Calculated properties

intermetallic Sr₄CaZn in P4/mmm, (001) plane strained biaxially by -3.6%; r²SCAN; strain normal to the (001) plane 2.703 %
intermetallic CoPt₆In in P4/mmm, (001) plane strained biaxially by +0.5%; GGA-PBEsol (remark: not the ground state); strain normal to the (001) plane -0.659 %
intermetallic Sc₂ZrPd in P4/mmm, (001) plane strained biaxially by +0.5%; r²SCAN; strain normal to the (001) plane -0.610 %
Ruddlesden–Popper Nb₂SrLi₂O₇ in I4/mmm, (001) plane strained biaxially by -1%; HSE; strain normal to the (001) plane 1.381 %
intermetallic CaScAl₆ in P4/mmm, (001) plane strained biaxially by +1.5%; r²SCAN; strain normal to the (001) plane -0.563 %
intermetallic Ru₂Cu₇Al₃ in I4̄m2, (001) plane strained biaxially by +2%; r²SCAN; strain normal to the (001) plane -3.403 %
cobalt tungsten silicide Co₂WSi₃ in P4̄m2, (001) plane strained biaxially by +0.8%; HSE; strain normal to the (001) plane -0.614 %
intermetallic Ni₁₂In₂AlGa in I4/mmm, (001) plane strained biaxially by -0.8%; GGA-PBEsol; strain normal to the (001) plane 1.087 %
intermetallic MoPt₃Cu₂ in P4/mmm, (001) plane strained biaxially by +1%; r²SCAN; strain normal to the (001) plane -1.387 %
sigma-phase AlTa₂, (001) plane strained biaxially by -1.2%; r²SCAN; strain normal to the (001) plane 0.829 %
YAu2GaAl in P4/nmm, -1.6% biaxial strain in the (001) plane; r²SCAN; strain normal to the (001) plane 2.187 %
barium copper phosphide BaCu₂P₂ in P4/nmm, (001) plane strained biaxially by -1.5%; r²SCAN; strain normal to the (001) plane 1.538 %